SCAN+rVV10 run on Ca₃STe₂ in I4/mmm, tetragonal finished: heat of formation = -2.0 eV atom⁻¹
PBEsol run on Sn₂CaSrTeS₃ in Pm, monoclinic finished: heat of formation = -1.2 eV atom⁻¹
BLYP run on Zn₃CdMgS₅ in R3m, rhombohedral finished: heat of formation = -1.0 eV atom⁻¹
HSE06 run on GaPd₂Y₃ in P4/mmm, tetragonal finished: heat of formation = -0.9 eV atom⁻¹
r²SCAN run on Al₂Sc₂Y₃N₇ in I4/mmm, tetragonal finished: heat of formation = -1.6 eV atom⁻¹
PET-MAD-S 1.6 (machine-learned potential) run on WNbSiN in Pmm2 finished: heat of formation = -0.3 eV atom⁻¹
r²SCAN+SOC run on TiNb₂Zr₃N₆ in P3m1, trigonal finished: heat of formation = -1.6 eV atom⁻¹
revTPSS run on SnPbGe2 in P3m1 (remark: doubtful: it includes the strain energy of another functional's geometry) finished: heat of formation = 0.2 eV atom⁻¹
HSE06 run on PbGeAs₂ in I-42d, tetragonal finished: heat of formation = 0.1 eV atom⁻¹
SevenNet-0 (machine-learned potential) run on Ca₂SiTe₄ in I-42m, tetragonal finished: heat of formation = -0.8 eV atom⁻¹
HSE06 run on Ag₂ZnLu₃Li₃ in P-6, hexagonal finished: heat of formation = -0.2 eV atom⁻¹
r²SCAN+rVV10 run on TaHf₂S₃Te₃ in P3m1, trigonal finished: heat of formation = -1.2 eV atom⁻¹